corundum (aluminum(III) oxide), C–C defect pair (C(Al)–C(Al)), charge +3, spin 1/2, about C1 symmetry, nucleus: Al with 6 O at 1.83 to 2.00 Å, 1.89 Å from the atom with the most spin
functional: PBEsol on HSE06 geometries
remark: the isotropic part lacks core polarization
a_iso(²⁷Al): -17.4 MHz
axial part b of the aluminum-27 hyperfine interaction (A∥ = A_iso + 2b): 0.53 MHz

hafnium zirconate (Pc), Al–Ti defect pair (Al(Zr)–Ti(Hf)), polar orthorhombic phase, Hf and Zr in alternate (001) planes, charge -2, spin 1/2, about C1 symmetry, nucleus: Al with 6 O at 1.91 to 2.12 Å, part of the defect, 4.11 Å from the atom with the most spin
functional: hybrid DFT (HSE06)
remark: the isotropic part lacks core polarization
a_iso(²⁷Al): 0.27 MHz
axial part b of the aluminum-27 hyperfine interaction (A∥ = A_iso + 2b): 0.30 MHz